According to r2SCAN+rVV10, the reaction La-O-H* + SiH(NMe2)3 → La-O-SiH(NMe2)2* + HNMe2 (next cycle's ligand exchange; following O-H* + LaCp3 → O-La(C5H5)2* + CpH and then O-La(C5H5)2* + H2O → O-La(C5H5)(OH)* + CpH and then O-La(C5H5)(OH)* + H2O → O-La(OH)2* + CpH; the grafted La is bonded to two O and two OH of the surface) on (101) surface of α-cristobalite SiO$_2$ with 4.9 Q³ silanols per nm² (calculated in a cell of 1.63 square nanometers) (remark: the reference surface relaxed to a lower form; the starting fragment isn't quite the equation's) has a highest occupied level of the slab relative to the vacuum level before the reaction of -6.91 eV, an E$_{LUMO}$ − E$_{vac}$ of the slab before reaction of -1.11 eV, a highest occupied orbital energy E$_{HOMO}$ of the reacted slab (vacuum level at zero, any gaseous product desorbed) of -5.33 eV and a lowest unoccupied energy level of the product slab with respect to vacuum, without any gaseous by-product of -0.46 eV.